First-principles data

GeO8SrV2 in P-3, neutral oxygen vacancy (Vac_O) (1-fold site), 36-atom supercell by vdW-DF-cx -> total spin magnetic moment of the cell 2 μ_B, largest on-site spin moment 1.242 μ_B
MoSe4Ta in Pmma by HISS -> computed energy band gap 0.00 eV